First-principles data

MACE-MPA-0 (machine-learned potential) run on lead lanthanum oxide (PbLa2O4) (space group Fd-3m, cubic) (remark: without LO-TO splitting) finished: top zone-centre optical mode = 397 cm-1